Pd diffusion along the Σ5 (210)[001] symmetric tilt grain boundary in fcc Ir was studied in RPBE (remark: the same calculation in r2SCAN missed its lab check), where its migration barrier of the pair of substitutional Pd and a vacancy on Ir sites (along [001]) equals 1.67 eV, its migration barrier of the pair of substitutional Pd and a vacancy on Ir sites (along [1-20]) equals 1.82 eV, its migration barrier of the Pd interstitial or interstitialcy (along [001]) equals 1.61 eV and its migration barrier of the Pd interstitial or interstitialcy (along [1-20]) equals 2.04 eV.